DFT-HSE06 predicts that In3Ir2Sc3 in P-62m (remark: doubtful: it includes the strain energy of another functional's geometry) has a formation energy of -0.78 eV per atom.
DFT-HSE06 gives IrMo2Ni in Pmmm (remark: doubtful: it includes the strain energy of another functional's geometry) a formation energy of -0.10 eV per atom.
rVV10 gives HfPt2Se4Te2 in P-3m1 a formation energy of -0.63 eV per atom.
PET-OMAD-S (machine-learned potential) predicts that AgIn2LiTe4 in I-4 has a formation energy of -0.40 eV per atom.
vdW-DF2 gives Cd2Hg2Se3Te in Pm a formation energy of -0.28 eV per atom.
DFT-r2SCAN gives AgAu3In2Y6 in I4mm a formation energy of -0.74 eV per atom.
PET-OMat-S (machine-learned potential) gives In2N3Sc in Immm a formation energy of -0.44 eV per atom.
DFT-PBEsol gives VInO3 in R-3 a formation energy of -1.89 eV per atom.
DFT-r2SCAN gives Au2BaPd3 in P6/mmm a formation energy of -0.53 eV per atom.
BEEF-vdW predicts that AlSi2SrZn2 in P-3m1 has a formation energy of -0.11 eV per atom.
DFT-PBEsol gives AlGaLa2O6 in R-3 a formation energy of -3.08 eV per atom.
optB88-vdW predicts that MgScCu2 in P63/mmc (remark: doubtful: it includes the strain energy of another functional's geometry) has a formation energy of -0.22 eV per atom.
DFT (LDA) gives As3GaIn4P2 in R3m (remark: doubtful: it includes the strain energy of another functional's geometry) a formation energy of -0.22 eV per atom.
DFT-r2SCAN gives MnTi4 in I4/m a formation energy of -0.06 eV per atom.
DFT-PBEsol predicts that AuCuSc2Te4 in I-42m has a formation energy of -0.54 eV per atom.
PET-OMAD-S (machine-learned potential) gives MoSi4Zr5 in P4/m a formation energy of -0.90 eV per atom.